{"compound": "m-Hf0.5Zr0.5O2 (001) slab in vacuum (P21/c, 8 cation layers)", "system": "Hf planes alternating with Zr planes, no capping or adsorbates", "method": "r2SCAN+rVV10", "remark": "not checked against measurements", "layer-averaged cation Bader charge (cation layer 7, numbered from the side with the higher vacuum level) [e]": 2.66, "layer-averaged cation Bader charge (cation layer 8, numbered from the side with the higher vacuum level) [e]": 2.59}
{"compound": "a free-standing (101) film of 8 cation layers cut from polar orthorhombic (Pca21) HfO2", "system": "polar axis c, 1×2 cell, with 1 × (OH⁻ added on the positive face and H⁺ added on the negative face) per 73 Å² cell", "method": "r2SCAN+rVV10", "remark": "not checked against measurements", "average net cation charge from Bader analysis in cation layer 7, counted from the face with positive bound charge [e]": 2.65, "average net cation charge from Bader analysis in cation layer 8, counted from the face with positive bound charge [e]": 2.59}
{"compound": "free-standing (101) slab of polar orthorhombic (Pca21) ZrO2 with 8 cation layers", "system": "1 O²⁻ relocated to the positive face from the negative face for every 74 Å², 1 by 2 surface cell, polar direction parallel to c", "method": "r2SCAN+rVV10", "remark": "not checked against measurements", "average net cation charge from Bader analysis in cation layer 7, counted from the face with positive bound charge [e]": 2.67, "average net cation charge from Bader analysis in cation layer 8, counted from the face with positive bound charge [e]": 2.60}